DFT results

Compound & Symmetry & Functional & Remark & Energy relative to the composition-weighted average of WMoN$_{2}$ and WAlN$_{2}$ in their Cm forms [meV per atom] \\
\hline
W$_{3}$AlMo$_{2}$N$_{6}$ & Cm, #8 & r²SCAN+rVV10 & doubtful: it includes the strain energy of another functional's geometry & -10.21 \\